Computed values

r2SCAN meta-GGA run on LaCo2 in Fd-3m, Al substituting for Co, 1 in 16 (remark: doubtful: it includes the strain energy of another functional's geometry) finished: substitution energy = -0.63 eV
OFR2 run on MgMnPd14 intermetallic in P4/mmm, point defect V_Pd (q = 0) (site 1 of 5), supercell of 32 atoms (remark: doubtful) finished: net spin moment of the cell = 12.08 μB
r2SCAN-L run on Pd5InGe (palladium indium germanide) in P4/mmm, point defect Au_Pd (12-fold site), sublattice concentration 1/20 finished: density of states within about 0.4 eV of the Fermi level = 0.296 states/eV per atom
HSE03 run on AgBC4N4 (silver tetracyanoborate) in P-43m, point defect Zr_Ag, sublattice concentration 1/4 (remark: doubtful: the run may have ended in a false, metastable or unconverged electronic or spin state) finished: computed gap between filled and empty levels = 0.259 eV
LDA (VWN) run on PtS2 (platinum disulfide) in P63mc, 2D sheet, 2-layer-thick film finished: computed smallest direct gap = 1.367 eV
r2SCAN+rVV10 run on Ni3PtO8 (nickel platinum oxide) in P-3m1 finished: volume = 10.1 Å³/atom
r2SCAN meta-GGA run on NiBi (nickel bismuthide) in Cmcm, (100)-oriented surface, 7.4 Å thin film finished: mean distance to the nearest neighbour = 2.589 Å, distance between the film's outermost nuclei = 5.605 Å, shortest distance between two atoms = 2.527 Å
v2-sregTM run on AuSb (gold antimonide) in Fm-3m, point defect Sb_Au (q = 0), supercell of 32 atoms (remark: doubtful) finished: density of states within about 0.4 eV of the Fermi level = 0.503 states/eV per atom
DFT (PBEsol) run on MgGa2Al2 intermetallic in I4/mmm, (100)-oriented surface, 10.3 Å thin film finished: work function = 4.29 eV
r2SCAN meta-GGA run on SrMg5Zn2 intermetallic in Immm, point defect V_Mg (q = 0) (10-fold site), 24-atom supercell, referenced to the pure elements finished: formation energy = 1.06 eV
r2SCAN meta-GGA run on Be12W intermetallic in I4/mmm finished: density of states within about 0.4 eV of the Fermi level = 0.136 states/eV per atom
r2SCAN meta-GGA run on BaSrCa2Cu intermetallic in P2/m, point defect K_Ba, sublattice concentration 1/6 finished: density of states within about 0.4 eV of the Fermi level = 0.941 states/eV per atom
BLYP run on Sr8RuIrO12 in R-3 finished: largest spin moment on one atom = 1.725 μB
r2SCAN meta-GGA run on ZrRh2Cu intermetallic in P4/mmm, point defect C_i (q = 0), supercell of 32 atoms finished: density of states within about 0.4 eV of the Fermi level = 0.370 states/eV per atom
vdW-DF3-opt1 run on Sc3AuIn2 intermetallic in P4/mmm finished: computed band gap = 0.00 eV
DFT (PBEsol) run on CdZn4S3Te2 in Imm2 (remark: without LO-TO splitting) finished: highest zone-center phonon = 295 cm-1
DFT (PBEsol) run on HfTiAuN (hafnium titanium gold nitride) in Cmcm, (001)-oriented surface, 4.3 Å thin film finished: density of states within about 0.2 eV of the Fermi level = 0.835 states/eV per atom
r2SCAN meta-GGA run on beta-molybdenum diboride in R-3m, point defect Pb_Mo, sublattice concentration 1/8 finished: density of states within about 0.4 eV of the Fermi level = 0.274 states/eV per atom
HISS run on BaLaFeO4 (barium lanthanum iron oxide) in I4mm, (100)-oriented surface, 5.6 Å thin film (remark: doubtful: this k-mesh is coarse for a metal) finished: electron affinity = 1.92 eV
r2SCAN meta-GGA run on Sr2Zn3O5 (strontium zinc oxide) in Immm, (010)-oriented surface, 4.2 Å thin film finished: surface energy = 0.82 J/m2
HSE06 hybrid DFT run on Sr2AuZn4Al3 intermetallic in P-4m2 finished: density of states within about 0.4 eV of the Fermi level = 0.365 states/eV per atom
DFT (PBEsol) run on ordered AlP0.8Sb0.2 in I-4 finished: lowest optical phonon at the zone centre (negative if imaginary) = 111.6 cm⁻¹
DFT (PBEsol) run on K2SrSnBr6 (potassium strontium tin bromide) in R3, point defect V_Br (q = 0) (site 2 of 2), 30-atom supercell, referenced to the pure elements finished: formation energy = 3.42 eV
BEEF-vdW run on Mn3Pt in Pm-3m finished: magnetic moment = 0.49 μB/atom